DFT results

According to DD-r²SCAN, Ir_Si in β-N4Si3 (net spin 1 μB at charge 0 and 2 μB at charge -1) (remark: the spin is unsure; such values missed their lab check) has an emission linewidth at 0 K for electron capture by the 0 charge state of 0.52 eV and a PL FWHM (0 K, hole capture, initial charge -1) of 0.51 eV. At the HISS level, Bi_In in bixbyite In2O3 in Ia-3, #206 (on the In site with 6 O neighbours at a mean 2.19 Å, net spin 0 μB at charge +2 and 1 μB at charge +1, in a metastable form at charge +2) (remark: the host also self-traps holes; such values missed their lab check) shows a PL FWHM (0 K, hole capture, initial charge +1) of 0.58 eV. According to r2SCAN, Cu_Si in 4H-CSi in P6_3mc, #186 (on the hexagonal site of Si, net spin 1 μB at charge -2 and 0 μB at charge -3) (remark: such values missed their lab check) has a PL FWHM (0 K, hole capture, initial charge -3) of 0.33 eV. According to HSE06, a Tc-on-Hf substitution in monoclinic hafnium oxide in P21/c (net spin 3 μB at charge 0 and 2 μB at charge -1) (remark: the host also self-traps holes; such values missed their lab check) has a PL FWHM (0 K, hole capture, initial charge -1) of 0.53 eV. At the HISS level, Si on Ga's site next to a vacancy of N in wurtzite GaN in P63mc (net spin 1 μB at charge +3 and 0 μB at charge +2, in a metastable form at charge +2) (remark: one charge is never the lowest (negative U); the pair isn't bound at some charges; such values missed their lab check) shows an emission linewidth at 0 K for electron capture by the +3 charge state of 0.43 eV. At the HSE06 level, Ir_i in α-quartz O2Si (net spin 0 μB at charge -1 and 1 μB at charge -2, in a metastable form at charge -1) (remark: such values missed their lab check) shows a PL FWHM (0 K, hole capture, initial charge -2) of 0.57 eV. At the HSE06 level, V_Ge in Ge (net spin 0 μB at charge 0 and 1 μB at charge -1) (remark: the spin is unsure; such values missed their lab check) shows a PL FWHM (0 K, hole capture, initial charge -1) of 0.04 eV. At the r2SCAN level, the V_Si–Te_Si center in Si (net spin 1 μB at charge +1 and 2 μB at charge 0) (remark: the spin is unsure; such values missed their lab check) shows an emission linewidth at 0 K for electron capture by the +1 charge state of 0.11 eV. At the r2SCAN level, Pt_Si in zinc-blende GeSi in F-43m, #216 (an ordered alloy, net spin 1 μB at charge +1 and 2 μB at charge 0) (remark: the same atoms are lower as another defect; the spin is unsure; such values missed their lab check) shows a PL FWHM (0 K, hole capture, initial charge 0) of 0.04 eV. At the DD-r²SCAN level, Te_O in β-Ga2O3 in C2/m, #12 (on the O site with 3 Ga neighbours at a mean 1.91 Å, net spin 1 μB at charge +1 and 0 μB at charge 0) (remark: one charge is never the lowest (negative U); such values missed their lab check) shows an emission linewidth at 0 K for electron capture by the +1 charge state of 0.48 eV. According to HSE06, Te_O in baddeleyite (O2Zr) (on the O site with 4 Zr neighbours at a mean 2.21 Å, net spin 0 μB at charge +4 and 1 μB at charge +3) (remark: it has rearranged away from the named sites; one charge is never the lowest (negative U); an unsure charge correction; the host also self-traps holes; such values missed their lab check) has a PL FWHM (0 K, hole capture, initial charge +3) of 0.55 eV. At the DD-r²SCAN level, Sn_Al in AlN (net spin 0 μB at charge +1 and 1 μB at charge 0) (remark: one charge is never the lowest (negative U); such values missed their lab check) shows a PL FWHM (0 K, hole capture, initial charge 0) of 0.59 eV. According to HSE06, W_Sn in tetragonal rutile O2Sn (net spin 0 μB at charge +2 and 1 μB at charge +1) (remark: such values missed their lab check) has a PL FWHM (0 K, hole capture, initial charge +1) of 0.49 eV. At the DD-r²SCAN level, Sb_Al in corundum (Al2O3) (net spin 0 μB at charge +2 and 1 μB at charge +1) (remark: one charge is never the lowest (negative U); such values missed their lab check) shows an emission linewidth at 0 K for electron capture by the +2 charge state of 0.85 eV and a PL FWHM (0 K, hole capture, initial charge +1) of 0.80 eV.